DFT results

[DFT (r2SCAN)] yttrium magnesium iridium germanide (Y2MgIr3Ge4) [P-4m2]: interband imaginary permittivity ε″ at 3 eV = 9.6, interband imaginary permittivity ε″ at 5 eV = 8.4
[DFT (r2SCAN)] CaAg2Ga6 intermetallic [Immm]: interband imaginary permittivity ε″ at 3 eV = 20, interband imaginary permittivity ε″ at 5 eV = 4.5
[DFT (r2SCAN)] V4Nb2Si3C3 [C2/c]: interband imaginary permittivity ε″ at 3 eV = 15, interband imaginary permittivity ε″ at 5 eV = 13
[DFT (r2SCAN)] Y2PdGe6 [Amm2]: interband imaginary permittivity ε″ at 0.5 eV = 64, interband imaginary permittivity ε″ at 0.75 eV = 55, interband imaginary permittivity ε″ at 1 eV = 41, interband imaginary permittivity ε″ at 1.25 eV = 33, interband imaginary permittivity ε″ at 1.5 eV = 30, interband imaginary permittivity ε″ at 2 eV = 21
[r2SCAN+U] cesium chromium fluoride (CsCr3F9) [P6/mmm]: interband imaginary permittivity ε″ at 0.5 eV = 0.01, interband imaginary permittivity ε″ at 0.75 eV = 1.3, interband imaginary permittivity ε″ at 1 eV = 2.2, interband imaginary permittivity ε″ at 1.25 eV = 1.0, interband imaginary permittivity ε″ at 1.5 eV = 0.26, interband imaginary permittivity ε″ at 2 eV = 0.06
[DFT (r2SCAN)] Mg2ZnAl3 [Cm]: interband imaginary permittivity ε″ at 3 eV = 14, interband imaginary permittivity ε″ at 5 eV = 2.1
[r2SCAN+rVV10] Sc2Ba2Si2O [I4/mmm]: interband imaginary permittivity ε″ at 3 eV = 11, interband imaginary permittivity ε″ at 5 eV = 6.1
[DFT (r2SCAN)] Mg4IrPt3 intermetallic [P4/mmm]: interband imaginary permittivity ε″ at 3 eV = 8.3, interband imaginary permittivity ε″ at 5 eV = 5.1
[DFT (r2SCAN)] Sc4NiRh2Zn [R-3m]: interband imaginary permittivity ε″ at 3 eV = 9.9, interband imaginary permittivity ε″ at 5 eV = 10
[DFT (r2SCAN)] TiV2Mo6 intermetallic [C2/m]: interband imaginary permittivity ε″ at 0.5 eV = 111, interband imaginary permittivity ε″ at 0.75 eV = 82, interband imaginary permittivity ε″ at 1 eV = 52, interband imaginary permittivity ε″ at 1.25 eV = 40, interband imaginary permittivity ε″ at 1.5 eV = 35, interband imaginary permittivity ε″ at 2 eV = 30
[DFT (r2SCAN)] ZnIn6Sn intermetallic [C2/m]: interband imaginary permittivity ε″ at 3 eV = 4.5, interband imaginary permittivity ε″ at 5 eV = 1.0
[DFT (r2SCAN)] BaPt2Cu3 [P6/mmm]: interband imaginary permittivity ε″ at 0.5 eV = 15, interband imaginary permittivity ε″ at 0.75 eV = 24, interband imaginary permittivity ε″ at 1 eV = 46, interband imaginary permittivity ε″ at 1.25 eV = 25, interband imaginary permittivity ε″ at 1.5 eV = 17, interband imaginary permittivity ε″ at 2 eV = 16
[DFT (r2SCAN)] zirconium chromium boride (ZrCrB2) [Amm2]: interband imaginary permittivity ε″ at 3 eV = 17, interband imaginary permittivity ε″ at 5 eV = 12
[DFT (r2SCAN)] Pd8Zn2As [Immm]: interband imaginary permittivity ε″ at 3 eV = 11, interband imaginary permittivity ε″ at 5 eV = 5.4
[DFT (r2SCAN)] BaTl4 intermetallic [C2/m]: interband imaginary permittivity ε″ at 3 eV = 11, interband imaginary permittivity ε″ at 5 eV = 3.3
[DFT (r2SCAN)] Au8Zn2Sn intermetallic [C2/m]: interband imaginary permittivity ε″ at 0.5 eV = 129, interband imaginary permittivity ε″ at 0.75 eV = 71, interband imaginary permittivity ε″ at 1 eV = 49, interband imaginary permittivity ε″ at 1.25 eV = 33, interband imaginary permittivity ε″ at 1.5 eV = 25, interband imaginary permittivity ε″ at 2 eV = 15